Compound; Case; Method; Bond distance between the manganese centre and the ligand's amine N atom [Å]; Bond length R(Mn–OH) [Å]; d_min(Mn–OH2) [Å]; Longest Mn–OH2 bond length [Å]
aqueous [Mn(NH2OH)(OH)(H2O)4]⁺; "octahedral, sextet, ligand bound by 1 amine N, protonated at O on N; ligand, in any protonation state: hydroxylamine"; B3LYP-D4/C-PCM with no outer waters; 2.309; 2.064; 2.256; 2.264